Simulation summary

## Li4HfIrO6 (C2)
r2SCAN results
E_f: -2.2 eV per atom

## orthorhombic SnAu₂Sr (Pnma)
r2SCAN results
E_f: -0.6 eV per atom

## Sm3Si6N11 (P4bm)
r2SCAN results
E_f: -1.5 eV per atom

## rhombohedral PdRh₂MgSc₄ (R3̄m)
r2SCAN results
E_f: -0.7 eV per atom

## monoclinic Zn₂K₄Fr₂O₅ (C2/m)
r2SCAN results
E_f: -1.4 eV per atom

## hexagonal CuNiY (P6̄m2)
r2SCAN results
E_f: -0.3 eV per atom

## orthorhombic MnTi₄N₂ (Cmcm)
r2SCAN results
E_f: -1.2 eV per atom

## Pb3Bi2Te6 (R-3m)
r2SCAN+rVV10 results
E_f: -0.4 eV per atom